Calculated properties

When Cd15Zn16AlPTe31(111) in Cm is calculated with DFT (r2SCAN), the surface energy γ is 0.30 J/m2.
We ran DFT (r2SCAN) on V4Mo3Tc(10-11) in R-3m and found that its workfunction is 3.82 eV.
When θ-AlF3(100) is calculated with DFT (r2SCAN), the surface energy γ is 1.06 J/m2.
When Pd4PtBi3Sb in P63/mmc is calculated with r²SCAN+rVV10, the ΔE_f is -0.23 eV atom⁻¹.